First-principles data

Crystal & Space group & Case & Method & Net spin on all the Hf atoms [electrons] & Net spin on all the O atoms [electrons] & Net spin on all the Ta atoms [electrons] \\
\hline
monoclinic HfO2 & P21/c & Ta on Hf's site, charge 0, spin 1/2, about C1 symmetry & PBEsol on HSE06 geometries & 0.15 & 0.29 & 0.56 \\